First-principles data

Q: What does MACE-MPA-0 (machine-learned potential) give for TaW2Nb2 (I4/mmm, no. 139)?
A: The heat of formation is -0.1 eV atom⁻¹.

Task: estimate the MACE-MPA-0 (machine-learned potential) result for ordered ZnSe0.5Te0.5 (Amm2, no. 38).
Answer: atomic volume 23 Å^3/atom

Q: What does mBJ give for Sr2AlNbO6 (P4/mmm, no. 123) (+1.5% strain along the [100] axis, no transverse cell relaxation)?
A: The theoretical lowest direct band-gap energy E_dir is 1.838 eV.

Task: estimate the HSE06@PBE result for BeO (P4_2/mnm, no. 136) (biaxial ε∥ = +1%, (001) plane).
Answer: theoretical energy gap 8.9 eV
As measured, unstrained BeO (P63mc) has a band gap of 10.4 eV.